compound  symmetry  system  theory  remark  result
CuGaSeS  I2$_1$2$_1$2$_1$  -  r2SCAN meta-GGA  -  polaron effective mass m$_p$* (holes) 0.69 m_e
magnesium germanium nitride  Cm  -  r2SCAN meta-GGA  -  one-dimensional r.m.s. amplitude of vibration of magnesium atoms at 298 K 0.070 Å; one-dimensional r.m.s. amplitude of vibration of germanium atoms at 298 K 0.056 Å; one-dimensional r.m.s. amplitude of vibration of nitrogen atoms at 298 K 0.066 Å
BaPdPtGa  R3m  -  r2SCAN meta-GGA  -  electric field gradient V$_{zz}$ at Pt 22.2 ×10²¹ V/m²; Pt-site field-gradient asymmetry parameter 0.00
HfZrAuIn  P4mm  -  r2SCAN meta-GGA  -  electric field gradient V$_{zz}$ at Au -20.3 ×10²¹ V/m²; Au-site field-gradient asymmetry parameter 0.00; abs(C$_Q$) for Au 269 MHz; highest ν$_{NQR}$(Au) 134 MHz
Ru$_x$Co$_{1-x}$Si (x = 0.5)  P2$_1$3  disordered solid solution  r2SCAN meta-GGA  -  formation enthalpy -0.55 eV atom⁻¹
AcCoIrO$_6$  P312  -  r2SCAN with spin–orbit coupling  may be wrong, to judge by measurements  magnetic anisotropy constant K 29.9 MJ/m³; magneto-crystalline anisotropy energy E$_{MCA}$ 22 meV per magnetic atom
Y$_2$RhIrGa$_4$  Amm2  Ir-193 Moessbauer spectrometry  r2SCAN meta-GGA  -  quadrupolar splitting for Ir 1.97 mm/s; electric field gradient V$_{zz}$ at Ir 11.1 ×10²¹ V/m²; Ir-site field-gradient asymmetry parameter 1
CuPtO2  Pmmm  -  r2SCAN meta-GGA  -  Curie–Weiss θ -17 K
LaVO3  P21/c  -  r2SCAN+U  -  11 component of the elastic stiffness tensor in Voigt notation 328 GPa; 12 component of the elastic stiffness tensor in Voigt notation 124 GPa; 13 component of the elastic stiffness tensor in Voigt notation 101 GPa; 22 component of the elastic stiffness tensor in Voigt notation 300 GPa; 23 component of the elastic stiffness tensor in Voigt notation 144 GPa; 33 component of the elastic stiffness tensor in Voigt notation 243 GPa
ordered Mg$_{0.25}$Cd$_{0.5}$Zn$_{0.25}$O  Imma  Zn$_{\mathrm{Mg}}$, at the chemical potential limit most favorable to the defect  r2SCAN with HSE06 band edges  -  ΔH$_f$ (E$_F$ = E$_{VBM}$ + E$_g$/2) 0.12 eV
IrPTe  Pbca  -  r2SCAN with spin–orbit coupling  The undoped crystal's own electrons and holes change the coefficient by 10 μV/K or more up to 10¹⁸ per cm³ at 900 K, and the second set's often at heavier doping and lower temperature too. Those values hang on the gap, and on giving electrons and holes the same relaxation time. r2SCAN usually makes a gap too narrow. HSE06 gives these bands a gap of 1.54 eV  intrinsic a-axis thermopower at 900 K 37 μV/K
Sb$_2$SiTe$_4$  R$\bar{3}$m  mobile electrons  r2SCAN with spin–orbit coupling  The undoped crystal's own electrons and holes change the coefficient by 10 μV/K or more up to 10¹⁹ per cm³ at 300 K, up to 10²⁰ at 600 K and up to 10²⁰ at 900 K, and the second set's often at heavier doping and lower temperature too. Those values, of which some even have their sign reversed, hang on the gap, and on giving electrons and holes the same relaxation time. r2SCAN usually makes a gap too narrow. HSE06 gives these bands a gap of 0.13 eV  peak relaxation-time-normalized power factor at 600 K 97 ×10¹⁰ W/(m K² s)
bilayer with HfSe$_3$ on top of PtSe$_2$  -  -  r2SCAN+rVV10 with HSE06 band edges  this method failed a lab check: barrier for holes  ΔE$_v$ (PtSe$_2$ relative to HfSe$_3$) -0.098 eV
HfOsP  P$\bar{6}$2m  -  r2SCAN meta-GGA  -  Hf-site field-gradient asymmetry parameter 0.70; electric field gradient V$_{zz}$ at Os 2.16 ×10²¹ V/m²; Os-site field-gradient asymmetry parameter 0.52
CaCuTeF  P4/nmm  mobile electrons  HSE06 with spin–orbit coupling  -  peak relaxation-time-normalized power factor at 300 K 19 ×10¹⁰ W/(m K² s); peak relaxation-time-normalized power factor at 600 K 56 ×10¹⁰ W/(m K² s); peak relaxation-time-normalized power factor at 900 K 91 ×10¹⁰ W/(m K² s)
AcMn2O6  P-31m  -  r2SCAN meta-GGA  -  bandwidth of spin-wave excitations 137 meV; spin-wave exchange stiffness D 224 meV Å²; A$_{ex}$ 3.9 pJ/m
Fe$_2$HfSb  Fm$\bar{3}$m  -  r2SCAN with spin–orbit coupling  -  magnetic anisotropy constant K 0.70 MJ/m³; magneto-crystalline anisotropy energy E$_{MCA}$ 0.13 meV per magnetic atom
BaSr$_2$Te$_3$  P$\bar{3}$m1  -  HSE06 with spin–orbit coupling  -  S$_{undoped}$(900 K) with DOS scattering -235 μV/K
TaMn2Pt  P4/mmm  -  r2SCAN with spin–orbit coupling  -  Mn orbital moment for magnetization along the c axis 0.033 Bohr magnetons; Pt orbital moment for magnetization along the c axis 0.033 Bohr magnetons; m$_{orb}$(Ta) for M ∥ a -0.070 Bohr magnetons; m$_{orb}$(Mn) for M ∥ a 0.028 Bohr magnetons; m$_{orb}$(Pt) for M ∥ a 0.030 Bohr magnetons
Fe2RhAu  I4/mmm  197Au Mössbauer spectrum  r2SCAN meta-GGA  -  quadrupolar splitting for Au 1.42 mm/s; electric field gradient V$_{zz}$ at Au 13.4 ×10²¹ V/m²; Au-site field-gradient asymmetry parameter 0.00
Ti$_4$TaMo  C2/m  -  r2SCAN meta-GGA  -  46 component of the elastic stiffness tensor in Voigt notation -1.2 GPa
Na$_3$Sr(BO$_3$)$_2$  P$\bar{3}$m1  -  r2SCAN meta-GGA  -  mean-field critical temperature 152 K; Curie–Weiss θ 152 K; bandwidth of spin-wave excitations 696 meV; spin-wave exchange stiffness D 121 meV Å²; A$_{ex}$ 0.29 pJ/m
ZnAl$_2$Te$_3$Se  P1  -  r2SCAN+rVV10 and r2SCAN  -  polaron effective mass m$_p$* (holes) 0.63 m_e
SrLaCuSeS2  Cmcm  -  GW (G0W0@r2SCAN)  -  calculated direct band gap 2.69 eV; calculated E$_g$^SOC 2.59 eV; calculated min. direct gap (incl. SOC) 2.68 eV